| crystal | space group | case | functional | remark | result |
|---|---|---|---|---|---|
| bare Ir(111) slab | - | C atom (in C2CoNO3; bonded to O and Co) of reacted Co(CO)3(NO) (split into C2CoNO3 (on Ir) and CO (on Ir)), surface coverage 0.98 nm⁻² | r2SCAN on r2SCAN+rVV10 geometries | other products may be lower | Bader charge of C (ground state) 1.00 e; Bader charge of C (with the core hole, counting its charge) 0.37 e; adsorbate's gain of Bader electrons with the core hole (which overstates the charge transfer) 0.96 |
| bare Rh(111) slab | - | C atom (in C5H5; bonded to H and 2 C, and to Rh of the surface; one of 5 alike) of reacted RuCp2 (split into C5H5Ru (on Rh) and C5H5 (on Rh)), surface coverage 1.01 nm⁻² | r2SCAN on r2SCAN+rVV10 geometries | other products may be lower | Bader charge of C (ground state) -0.10 e; Bader charge of C (with the core hole, counting its charge) -1.17 e; adsorbate's gain of Bader electrons with the core hole (which overstates the charge transfer) 0.87; range of the initial-state C 1s shifts over the like atoms (highest less lowest) 0.33 eV |
| clean Si(111)-(2×2) adatom–rest-atom surface | - | C atom (in C2H4O2; bonded to 3 H and C) of reacted acetic acid (inserted into a surface Si-Si bond), surface coverage 0.65 nm⁻² | r2SCAN on r2SCAN+rVV10 geometries | the real surface's full reconstruction is left out; other products may be lower | Bader charge of C (ground state) -0.01 e; Bader charge of C (with the core hole, counting its charge) -1.13 e; adsorbate's gain of Bader electrons with the core hole (which overstates the charge transfer) 0.28 |
| bare θ-TaN(0001), ending in Ta | - | C atom (in C4H12NSi; bonded to 3 H and N; one of 2 alike) of reacted SiMe3(NMe2) (split into C4H12NSi (on Ta), CH2 (on Ta) and H (on Ta)), surface coverage 1.12 nm⁻² | r2SCAN on r2SCAN+rVV10 geometries | the surface is metastable, as it has a lower form; other products may be lower | Bader charge of C (ground state) 0.31 e; Bader charge of C (with the core hole, counting its charge) -0.80 e; adsorbate's gain of Bader electrons with the core hole (which overstates the charge transfer) 0.60; range of the initial-state C 1s shifts over the like atoms (highest less lowest) 0.17 eV |
| clean TiN(100) surface | - | C atom (in C9H21O3Ti; bonded to H, O and 2 C; one of 3 alike) of the adsorbed product of the step Ti(OiPr)4 → Ti(OiPr)3* + OiPr*, surface coverage 0.86 nm⁻² | r2SCAN on r2SCAN+rVV10 geometries | not fully relaxed in its magnetic state; the product may have lower forms; the hole is probably overscreened in this small cell | Bader charge of C (with the core hole, counting its charge) -0.55 e; adsorbate's gain of Bader electrons with the core hole (which overstates the charge transfer) 0.74 |
| bare Pt(111) | - | C atom (in C2H6Si; bonded to 3 H and Si; one of 2 alike) of the adsorbed product of the step SiMe3* → SiMe2* + Me* (earlier: SiMe3(NMe2) dissociates at its bond to NMe2), coverage 0.94 per nm² | r2SCAN on r2SCAN+rVV10 geometries | the program warned about the relaxation's electronic state; the product may have lower forms | Bader charge of C (ground state) -0.72 e; Bader charge of C (with the core hole, counting its charge) -1.37 e; adsorbate's gain of Bader electrons with the core hole (which overstates the charge transfer) 0.64 |
| h-boron nitride | No. 194 | substitutional Al on the B site adjacent to substitutional C on the B site (Al_{B}–C_{B}), at the measured lattice, charge +1, atom: C with 3 N at 1.33 to 1.39 Å, part of the defect | r²SCAN | - | Bader charge of C (ground state) 1.67 e |
| bare Ge(100) p(2×2) surface with tilted dimers | - | C atom (bonded to 3 H and N; one of 8 alike) of intact adsorbed Sn(NMe2)4, surface coverage 0.78 nm⁻² | r2SCAN on r2SCAN+rVV10 geometries | at best metastable, as a reacted form is lower | Bader charge of C (ground state) 0.31 e; range of the initial-state C 1s shifts over the like atoms (highest less lowest) 0.64 eV |
| bare GaN(10-10) | - | C atom (bonded to O and W, and to N of the surface) of intact adsorbed W(CO)6, coverage 1.01 per nm² | r2SCAN on r2SCAN+rVV10 geometries | at best metastable, as a reacted form is lower; less sure, as electrons probably drifted into a level that the hole pulls down | Bader charge of C (with the core hole, counting its charge) 0.11 e; adsorbate's gain of Bader electrons with the core hole (which overstates the charge transfer) 0.93 |
| amorphous SiO2 bearing 2.1 trimethylsiloxy (OSiMe3) groups and 2.1 OH per nm² | - | surface C atom (bonded to 3 H, and to C of the adsorbate; 1.0 Å below the adsorbate-free surface's top heavy atom) beside reacted tBuCOOH (turned into C6H13O2 (with CH3 from the slab, on Si)), surface coverage 0.69 nm⁻² | r2SCAN on r2SCAN+rVV10 geometries | one small patch, and a learned potential made the glass; the surface is metastable, as it has a lower form; other products may be lower | Bader charge of C (ground state) 0.01 e; Bader charge of C (with the core hole, counting its charge) -1.12 e |
| bare β-Si3N4(0001) | - | C atom (in C6H17N2Si; bonded to 3 H and N; C-N 1.49 Å) of reacted SiMe2(NMe2)2 (split into C6H17N2Si (on N and Si) and H (on N)), coverage 0.67 per nm² | r2SCAN on r2SCAN+rVV10 geometries | the surface is metastable, as it has a lower form; other products may be lower | Bader charge of C (ground state) 0.21 e; Bader charge of C (with the core hole, counting its charge) -0.80 e; adsorbate's gain of Bader electrons with the core hole (which overstates the charge transfer) 0.18 |
| bare RuAl(110) | - | C atom (bonded to H and 2 C, and to Al and Ru of the surface; one of 2 alike) of intact adsorbed (benzene)(1,3-cyclohexadiene)ruthenium, coverage 1.00 per nm² | r2SCAN on r2SCAN+rVV10 geometries | partly dissociated, with a bond stretched by over 18%; at best metastable, as a reacted form is lower | Bader charge of C (ground state) -0.36 e; Bader charge of C (with the core hole, counting its charge) -1.21 e; adsorbate's gain of Bader electrons with the core hole (which overstates the charge transfer) 0.86 |
| bare Co(0001) slab | - | C atom (bonded to H, 2 C and Mg; one of 3 alike) of intact adsorbed MgCp2, surface coverage 1.19 nm⁻² | r2SCAN on r2SCAN+rVV10 geometries | partly dissociated, with a bond stretched by over 18%; at best metastable, as a reacted form is lower | Bader charge of C (ground state) -0.23 e; Bader charge of C (with the core hole, counting its charge) -1.32 e; adsorbate's gain of Bader electrons with the core hole (which overstates the charge transfer) 0.67 |
| bare Ta(110) | - | C atom (in C8H13Pt; bonded to H and 2 C, and to 2 Ta of the surface) of reacted Pt(MeCp)Me3 (split into C8H13Pt (on Ta) and CH3 (on Ta)), coverage 0.81 per nm² | r2SCAN on r2SCAN+rVV10 geometries | other products may be lower | Bader charge of C (ground state) -0.50 e; Bader charge of C (with the core hole, counting its charge) -1.24 e; adsorbate's gain of Bader electrons with the core hole (which overstates the charge transfer) 0.76 |
| bare GaAs(110) | - | C atom (in CH3O; bonded to 3 H and O) of the adsorbed product of the step MeOH → OMe* + H* (MeOH dissociates at a bond to H), coverage 0.74 per nm² | r2SCAN on r2SCAN+rVV10 geometries | the product may have lower forms | Bader charge of C (ground state) 0.57 e; Bader charge of C (with the core hole, counting its charge) -0.55 e; adsorbate's gain of Bader electrons with the core hole (which overstates the charge transfer) 0.19 |
| clean (010) face of orthorhombic NiSi (Pnma, shortest axis b) | - | C atom (bonded to 2 H, N and C; one of 2 alike) of intact adsorbed SiH3(NEt2), surface coverage 0.89 nm⁻² | r2SCAN on r2SCAN+rVV10 geometries | the thin slab distorts; the surface is metastable, as it has a lower form | Bader charge of C (ground state) 0.28 e; Bader charge of C (with the core hole, counting its charge) -0.80 e; adsorbate's gain of Bader electrons with the core hole (which overstates the charge transfer) 0.48; range of the initial-state C 1s shifts over the like atoms (highest less lowest) 0.14 eV |